Crystal  System  Functional  Remark  Result
initially clean Au(111) after adsorption of 10.3 O atoms per nm²  reaction 1/2 O2(g) → O(surface), surface area of 0.87 nm² per cell  RPBE//r2SCAN+rVV10  r2SCAN+rVV10 missed its lab check; a rebuilt layer, which a real surface needn't reach  mean reaction energy (from zero up to this coverage) 0.19 eV; mean reaction energy (from 6.9 per nm² up to this coverage) 0.07 eV
silicon (100)-(2×1) with a single hydrogen on each dimer atom, after adsorbing 3.4 HF per square nanometre  reaction HF(g) → HF(surface, split or whole), surface area of 1.18 nm² per cell  rev-vdW-DF2//r2SCAN+rVV10  r2SCAN+rVV10 missed its lab check on metals; a rebuilt layer, which a real surface needn't reach  mean reaction energy (from 2.5 per nm² up to this coverage) -1.12 eV
initially bare ZrN(100), after replacing 9.5 N per nm² by 2 O each  reaction N(surface) + O2(g) → 2 O(surface) + 1/2 N2(g), surface area of 0.84 nm² per cell  rev-vdW-DF2//r2SCAN+rVV10  not checked against measurements; a rebuilt layer, which a real surface needn't reach; the slab may be too thin  mean reaction energy (from zero up to this coverage) -6.74 eV
initially clean Rh(100) after adsorption of 3.5 N atoms per nm²  reaction NH3(g) → N(surface) + 3/2 H2(g), surface area of 1.15 nm² per cell  RPBE//r2SCAN+rVV10  r2SCAN+rVV10 missed its lab check  mean reaction energy (from zero up to this coverage) 0.68 eV
initially bare Si0.5Ge0.5(100)-p(2×2) with buckled dimers after adsorption of 3.3 H per nm²  reaction H(g) → H(surface), surface area of 1.23 nm² per cell  RPBE//r2SCAN+rVV10  r2SCAN+rVV10 missed its lab check on metals; one random arrangement of the alloy  mean reaction energy (from zero up to this coverage) -2.86 eV
initially clean Mo(211) after adsorption of 6.2 S atoms per nm²  reaction 1/2 S2(g) → S(surface), surface area of 0.97 nm² per cell  rev-vdW-DF2//r2SCAN+rVV10  r2SCAN+rVV10 missed its lab check; r2SCAN+rVV10's magnetism here may be an artefact  mean reaction energy (from zero up to this coverage) -3.52 eV; mean reaction energy (from 4.1 per nm² up to this coverage) -3.29 eV
initially bare W(100), after adsorbing 2.5 F per nm²  reaction HF(g) → F(surface) + 1/2 H2(g), 0.80 nm² cell  rev-vdW-DF2//r2SCAN+rVV10  r2SCAN+rVV10 missed its lab check; r2SCAN+rVV10's magnetism here may be an artefact  mean reaction energy (from zero up to this coverage) -1.78 eV
initially clean Ir(111) after adsorption of 5.2 O atoms per nm²  reaction H2O(g) → O(surface) + H2(g), surface area of 0.76 nm² per cell  r2SCAN+rVV10  this method missed its lab check  mean reaction energy (from zero up to this coverage) 0.59 eV
AlN(0001), with NH2 on three in four of the top Al atoms and NH3 on the rest, after adsorbing 4.0 HCl per nm²  reaction HCl(g) → HCl(surface, split or whole), 1.00 nm² cell  rev-vdW-DF2//r2SCAN+rVV10  not checked against measurements; the polar slab has an unscreened field  mean reaction energy (from zero up to this coverage) -1.28 eV; mean reaction energy (from 2.0 per nm² up to this coverage) -1.09 eV
fluorinated MgO(111) (13.1 bridging F nm⁻²) with 6.6 HF nm⁻² adsorbed  reaction HF(g) → HF(surface, split or whole), surface area of 0.92 nm² per cell  r2SCAN+rVV10  not checked against measurements; a rebuilt layer, which a real surface needn't reach  mean reaction energy (from zero up to this coverage) -1.26 eV; mean reaction energy (from 4.4 per nm² up to this coverage) -1.72 eV
initially bare Ru(10-10), after adsorbing 17.4 Br per nm²  reaction Br(g) → Br(surface), 0.92 nm² cell  RPBE//r2SCAN+rVV10  r2SCAN+rVV10 missed its lab check; a lower structure may exist; a rebuilt layer, which a real surface needn't reach; its electronic state is in doubt; r2SCAN+rVV10's magnetism here may be an artefact  mean reaction energy (from zero up to this coverage) -1.80 eV
initially bare Ge(100), with buckled dimers (p(2×2)), after adsorbing 9.4 S per nm²  reaction H2S(g) → S(surface) + H2(g), 1.28 nm² cell  (RPA+rSE)@PBEsol//r2SCAN+rVV10  r2SCAN+rVV10 missed its lab check on metals; a rebuilt layer, which a real surface needn't reach  mean reaction energy (from zero up to this coverage) -0.98 eV
initially bare Co(0001), after adsorbing 14.3 Cl per nm²  reaction HCl(g) → Cl(surface) + 1/2 H2(g), 0.63 nm² cell  RPBE//r2SCAN+rVV10  r2SCAN+rVV10 missed its lab check; a rebuilt layer, which a real surface needn't reach  mean reaction energy (from zero up to this coverage) -0.17 eV
initially clean Ag(100) after adsorption of 18.1 F atoms per nm²  reaction F(g) → F(surface), surface area of 1.33 nm² per cell  r2SCAN+rVV10  this method missed its lab check; a rebuilt layer, which a real surface needn't reach  mean reaction energy (from zero up to this coverage) -3.52 eV
rearranged bare (0001) surface of β-Si3N4 after bromine replaces 2.7 nitrogen atoms per square nanometer in a ratio of 3 Br to one N  reaction N(surface) + 3/2 Br2(g) → 3 Br(surface) + 1/2 N2(g), surface area of 1.50 nm² per cell  r2SCAN+rVV10  not checked against measurements; a rebuilt layer, which a real surface needn't reach; its edge-sharing tetrahedra may be unusually reactive  mean reaction energy (from zero up to this coverage) -5.61 eV
rearranged form of bare monoclinic ZrO2(001), after replacing 8.4 O per nm² by S  reaction O(surface) + 1/2 S2(g) → S(surface) + 1/2 O2(g), 1.07 nm² cell  HSE06//r2SCAN+rVV10  not checked against measurements; a rebuilt layer, which a real surface needn't reach  mean reaction energy (from zero up to this coverage) 1.90 eV
initially bare tetragonal SrTiO3(001), TiO2-ended, after adsorbing 7.4 HF per nm²  reaction HF(g) → HF(surface, split or whole), 1.21 nm² cell  HSE06//r2SCAN+rVV10  not checked against measurements; a rebuilt layer, which a real surface needn't reach  mean reaction energy (from zero up to this coverage) -1.64 eV; mean reaction energy (from 5.0 per nm² up to this coverage) -1.33 eV
initially clean Al(100) after adsorption of 18.9 N atoms per nm²  reaction NH3(g) → N(surface) + 3/2 H2(g), surface area of 1.27 nm² per cell  RPBE//r2SCAN+rVV10  r2SCAN+rVV10 missed its lab check; a rebuilt layer, which a real surface needn't reach  mean reaction energy (from zero up to this coverage) -0.90 eV
initially bare Nb(110), after adsorbing 13.0 S per nm²  reaction S(g) → S(surface), 0.92 nm² cell  RPBE//r2SCAN+rVV10  r2SCAN+rVV10 missed its lab check; a rebuilt layer, which a real surface needn't reach  mean reaction energy (from zero up to this coverage) -5.10 eV
4H polytype SiC(11-20), adsorbed Cl coverage 18.6 nm⁻² on the initially clean surface  reaction Cl(g) → Cl(surface), surface area of 1.07 nm² per cell  RPBE//r2SCAN+rVV10  r2SCAN+rVV10 missed its lab check on metals; a rebuilt layer, which a real surface needn't reach  mean reaction energy (from zero up to this coverage) -2.39 eV
fluorinated anatase TiO2(001) with 4.7 terminal F/nm², after 2:1 F-for-O substitution at 1.6 O/nm²  reaction O(surface) + 2 HF(g) → 2 F(surface) + H2O(g), surface area of 1.28 nm² per cell  HSE06//r2SCAN+rVV10  not checked against measurements; a rebuilt layer, which a real surface needn't reach  mean reaction energy (from zero up to this coverage) -1.13 eV; mean reaction energy (from 0.8 per nm² up to this coverage) -1.11 eV
GaN(10-10) terminated by one OH per top Ga and one H per top N, after OH→Cl substitution of 2.0 per nm²  reaction OH(surface) + 1/2 Cl2(g) → Cl(surface) + 1/2 O2(g) + 1/2 H2(g), surface area of 0.99 nm² per cell  rev-vdW-DF2//r2SCAN+rVV10  not checked against measurements  mean reaction energy (from zero up to this coverage) 1.05 eV
I-covered (5.1 per nm²) rearranged C54-TiSi2(001), starting from the bare surface  reaction HI(g) → I(surface) + 1/2 H2(g), surface area of 1.57 nm² per cell  r2SCAN+rVV10  not checked against measurements; a rebuilt layer, which a real surface needn't reach  mean reaction energy (from zero up to this coverage) -2.04 eV
initially unpassivated In0.5Ga0.5As(110) with chlorine adsorbed to an areal density of 1.4 atoms/nm²  reaction Cl(g) → Cl(surface), surface area of 1.46 nm² per cell  r2SCAN+rVV10  this method missed its lab check on metals; a rebuilt layer, which a real surface needn't reach; the alloy is an ordered stand-in  mean reaction energy (from zero up to this coverage) -3.10 eV
originally bare (1-102) face of alpha-Al2O3 with 6.6 oxygen atoms removed per square nanometer and 2 F put in place of each  reaction O(surface) + 2 HF(g) → 2 F(surface) + H2O(g), surface area of 1.22 nm² per cell  HSE06//r2SCAN+rVV10  not checked against measurements; a rebuilt layer, which a real surface needn't reach  mean reaction energy (from zero up to this coverage) -2.01 eV; mean reaction energy (from 4.1 per nm² up to this coverage) -1.88 eV
rutile SnO2 (110), bare to start, with adsorbed H at 14.0 per nm²  reaction 1/2 H2(g) → H(surface), surface area of 1.29 nm² per cell  rev-vdW-DF2//r2SCAN+rVV10  not checked against measurements; a rebuilt layer, which a real surface needn't reach; electrons probably enter the slab's conduction band, so it's sensitive to the cell and method; sensitive to the slab's thickness  mean reaction energy (from zero up to this coverage) -0.51 eV; mean reaction energy (from 9.3 per nm² up to this coverage) -0.22 eV
initially unpassivated InP(110) with iodine adsorbed to an areal density of 4.1 atoms/nm²  reaction I(g) → I(surface), surface area of 1.47 nm² per cell  rev-vdW-DF2//r2SCAN+rVV10  r2SCAN+rVV10 missed its lab check on metals; a rebuilt layer, which a real surface needn't reach  mean reaction energy (from zero up to this coverage) -2.46 eV
initially bare NiSi(010), in the setting Pnma, whose b is the shortest axis, after adsorbing 0.9 O per nm²  reaction 1/2 O2(g) → O(surface), 1.13 nm² cell  RPBE//r2SCAN+rVV10  not checked against measurements; a rebuilt layer, which a real surface needn't reach; the starting surface has a lower form  mean reaction energy (from zero up to this coverage) -3.00 eV
initially bare α-MoO3(010), after adsorbing 5.4 HF per nm²  reaction HF(g) → HF(surface, split or whole), 1.29 nm² cell  r2SCAN+rVV10  not checked against measurements; a rebuilt layer, which a real surface needn't reach; the slab may be too thin  mean reaction energy (from zero up to this coverage) -0.60 eV; mean reaction energy (from 3.1 per nm² up to this coverage) -0.81 eV
Cl adsorbed on clean diamond C(100)-2×1 with unbuckled dimers, 4.0 atoms/nm²  reaction 1/2 Cl2(g) → Cl(surface), surface area of 1.01 nm² per cell  HSE06//r2SCAN+rVV10  r2SCAN+rVV10 missed its lab check on metals; r2SCAN+rVV10's magnetism here may be an artefact  mean reaction energy (from zero up to this coverage) -2.05 eV; mean reaction energy (from 2.0 per nm² up to this coverage) -2.05 eV
initially bare m-HfO2(-111) after substitution of 6.9 O/nm² by 2 Br per O removed  reaction O(surface) + Br2(g) → 2 Br(surface) + 1/2 O2(g), surface area of 1.31 nm² per cell  rev-vdW-DF2//r2SCAN+rVV10  not checked against measurements; a rebuilt layer, which a real surface needn't reach  mean reaction energy (from zero up to this coverage) 1.00 eV
initially bare bixbyite Y2O3(111), after replacing 1.5 O per nm² by 2 Br each  reaction O(surface) + 2 HBr(g) → 2 Br(surface) + H2O(g), 1.94 nm² cell  r2SCAN+rVV10  not checked against measurements  mean reaction energy (from zero up to this coverage) -3.87 eV; mean reaction energy (from 0.5 per nm² up to this coverage) -3.78 eV